With DFT (r2SCAN), we obtain for an O atom (bonded to 3 In and 1 Zn; 3.09 Å from the defect) at an O vacancy holding two H (charge +2; as one H on metal and a hydroxyl; the missing O was bonded to 4 In and 1 Zn; nearest metals Zn at 2.0 Å, In at 2.3 Å, In at 2.6 Å, In at 2.7 Å and In at 2.8 Å) in indium zinc oxide (amorphous, 5 In per 1 Zn) (remark: not checked against measurements; a learned potential made the glass; without the cell's charged background, about 0.2 eV higher per unit of positive charge; with the core hole its sign may differ) an initial-state O 1s binding-energy shift (relative to its element's mean in the defect-free film) of 0.14 eV and an initial-state O 1s binding-energy shift (relative to the same atom without the defect) of 0.20 eV.
Calculations on an O atom (bonded to 2 Ga and 1 Zn; 2.91 Å from the defect) at an O vacancy holding one H (charge +1; as H on metal; the missing O was bonded to 2 Ga and 2 Zn; nearest metals Ga at 1.7 Å, Zn at 2.5 Å, Zn at 2.7 Å, Zn at 3.4 Å and Ga at 3.6 Å) in gallium zinc oxide (amorphous, 1 Ga per 2 Zn) with DFT (r2SCAN) (remark: not checked against measurements; a learned potential made the glass; includes a lasting rearrangement of the glass; without the cell's charged background, about 0.2 eV higher per unit of positive charge; with the core hole its sign may differ) yield an initial-state O 1s binding-energy shift (relative to its element's mean in the defect-free film) of 0.13 eV and an initial-state O 1s binding-energy shift (relative to the same atom without the defect) of -0.33 eV.
Calculations on an O atom (bonded to 2 Ga and 1 Zn; 2.69 Å from the defect) at an O vacancy (charge 0; the missing O was bonded to 1 In, 1 Ga and 1 Zn; nearest metals Zn at 1.7 Å, In at 2.0 Å, Ga at 2.6 Å, Zn at 3.2 Å and Ga at 3.6 Å) in amorphous 1:3:2 indium-gallium-zinc oxide with DFT (r2SCAN) (remark: not checked against measurements; a learned potential made the glass; with the core hole its sign may differ) yield an initial-state O 1s binding-energy shift (relative to its element's mean in the defect-free film) of 0.28 eV and an initial-state O 1s binding-energy shift (relative to the same atom without the defect) of 0.13 eV.
With DFT (r2SCAN), we obtain for an O atom (bonded to 3 In and 1 Zn; 2.65 Å from the defect) at an O vacancy holding one H (charge +1; as H on metal; the missing O was bonded to 2 In and 2 Zn; nearest metals In at 2.2 Å, Zn at 2.3 Å, Zn at 3.2 Å, In at 3.3 Å and Ga at 3.5 Å) in amorphous InGaZnO4 of low density (5.24 g/cm³) (remark: not checked against measurements; a learned potential made the glass; includes a lasting rearrangement of the glass; without the cell's charged background, about 0.2 eV higher per unit of positive charge; with the core hole its sign may differ) an initial-state O 1s binding-energy shift (relative to its element's mean in the defect-free film) of -0.10 eV and an initial-state O 1s binding-energy shift (relative to the same atom without the defect) of -0.10 eV.